First-principles data

[LDA (VWN)] tetragonal HfNbCN (P4/mmm), (110) surface plane, d_slab = 11.2 Å (remark: doubtful: it includes the strain energy of another functional's geometry): surface energy = 1.93 J/m²
[DFT (PBEsol)] trigonal NiTeSe (P3m1), (11-20) surface plane, d_slab = 7.4 Å: surface energy = 0.79 J/m²
[rigid-ion Morse (force field)] monoclinic MgSiO3 (C2/m), (100) surface plane, d_slab = 20.7 Å: surface energy = 1.23 J/m²
[PET-OMat-S (machine-learned potential)] rhombohedral Ag (R-3m), (0001) surface plane, d_slab = 7.3 Å: surface energy = 0.72 J/m² [expt.: Ag (Fm-3m): mean surface energy 1.1 J/m² (solid-vapour, at the melting point)]
[DFT (PBEsol)] monoclinic AgCuAl (C2/m), (100) surface plane, d_slab = 13.1 Å: surface energy = 1.26 J/m²
[r2SCAN+rVV10] tetragonal ordered Mg0.2Hg0.8Te (I-4m2), (100) surface plane, d_slab = 4.6 Å (remark: doubtful: it includes the strain energy of another functional's geometry): surface energy = 0.25 J/m²
[DFT (PBE)] orthorhombic TiNiGe2 (Pmn21), (100) surface plane, d_slab = 7.7 Å (remark: doubtful: it includes the strain energy of another functional's geometry): surface energy = 1.05 J/m²
[EAM (force field)] Ru (Fm-3m), (311) surface, 4.6 Å film: surface energy = 2.95 J/m²
[r2SCAN+rVV10] η-AuSn4 (Ccce), (110) surface plane, d_slab = 11.5 Å (remark: doubtful: it includes the strain energy of another functional's geometry): surface energy = 0.62 J/m²
[MACE-MPA-0 (machine-learned potential)] rhombohedral ordered MgS0.5Se0.5 (R-3m), (11-20) surface plane, d_slab = 9.4 Å: surface energy = 0.67 J/m²
[DFT (r2SCAN)] InAl2BP4 (P3m1), (11-20) surface, 7.5 Å film: surface energy = 0.46 J/m²
[DFT (LDA)] Nb, (111) surface plane, d_slab = 17.9 Å (remark: doubtful: it includes the strain energy of another functional's geometry): surface energy = 2.74 J/m² [expt.: Nb (Im-3m): mean surface energy 2.1 J/m² (high temperature, near melting point)]
[Buckingham (force field)] bronze-phase TiO2, (100) surface plane, d_slab = 11.6 Å: surface energy = 1.78 J/m² [expt.: TiO2 (rutile, P42/mnm): mean surface energy 2.2 J/m² (anhydrous surface)]
[revPBE] monoclinic YSc2AlN4 (Cm), (010) surface plane, d_slab = 4.7 Å (remark: doubtful: it includes the strain energy of another functional's geometry): surface energy = 2.64 J/m²
[DFT (PBEsol)] WGe2 (I4/mmm), (100) surface, 11.6 Å film: surface energy = 2.19 J/m²
[DFT (r2SCAN)] trigonal BaCd2CTe (P3m1), (11-20) surface plane, d_slab = 4.4 Å (remark: doubtful: it includes the strain energy of another functional's geometry): surface energy = 0.43 J/m²
[DFT (PBE)] cubic GeNiSi (F-43m), (110) surface plane, d_slab = 5.9 Å: surface energy = 1.00 J/m²
[DFT (PBE)] orthorhombic MoFe2B4 (Immm), (001) surface plane, d_slab = 6.3 Å: surface energy = 2.37 J/m²
[DFT (PBEsol)] tetragonal CeCo2Si2 (I4/mmm), (100) surface plane, d_slab = 5.8 Å: surface energy = 2.17 J/m²
[AM05] marcasite-type OsP2, (010) surface plane, d_slab = 11.8 Å (remark: doubtful: it includes the strain energy of another functional's geometry): surface energy = 2.15 J/m²
[MACE-MPA-0 (machine-learned potential)] monoclinic BaNi2As2 (C2/m), (001) surface plane, d_slab = 7.9 Å: surface energy = 0.57 J/m²
[MACE-MPA-0 (machine-learned potential)] hexagonal ordered Hf0.5Zr0.5 (P-6m2), (11-20) surface plane, d_slab = 4.8 Å: surface energy = 1.73 J/m²
[RPBE] MnP-type NiSi, (100) surface plane, d_slab = 7.7 Å: surface energy = 2.03 J/m²
[DFT (LDA)] zinc-blende ZnO, (110) surface plane, d_slab = 6.4 Å (remark: doubtful: it includes the strain energy of another functional's geometry): surface energy = 1.16 J/m²
[DFT (LDA)] C54 TiGe2 (Fddd), (100) surface, 6.2 Å film: surface energy = 1.95 J/m²
[PET-OMAD-S+D3(BJ) (machine-learned potential)] rhombohedral ordered GaP0.2As0.8 (R3m), (11-20) surface plane, d_slab = 6.0 Å: surface energy = 0.99 J/m²
[PW91] orthorhombic ordered Ge0.5Si0.5O2 (C2221), (110) surface plane, d_slab = 15.2 Å (remark: doubtful: it includes the strain energy of another functional's geometry): surface energy = 0.90 J/m²
[DFT (PBEsol)] orthorhombic W2MoSi6 (C222), (001) surface plane, d_slab = 19.8 Å: surface energy = 2.24 J/m²
[PET-MAD-S 1.6 (machine-learned potential)] wurtzite InAs (P63mc), (10-10) surface plane, d_slab = 7.5 Å: surface energy = 0.49 J/m² [expt.: InAs (F-43m): surface energy 0.43 J/m² (single crystal, (110) face, indentation)]
[DFT (LDA)] cubic AlN (Fm-3m), (001) surface plane, d_slab = 4.0 Å (remark: doubtful: it includes the strain energy of another functional's geometry): surface energy = 1.73 J/m²
[rSCAN] rhombohedral ordered AlP0.4As0.6 (R3m), (11-20) surface plane, d_slab = 4.0 Å (remark: doubtful: it includes the strain energy of another functional's geometry): surface energy = 0.71 J/m²
[PBEsol+D3] AlSb, (110) surface plane, d_slab = 13.1 Å (remark: doubtful: it includes the strain energy of another functional's geometry): surface energy = 0.74 J/m²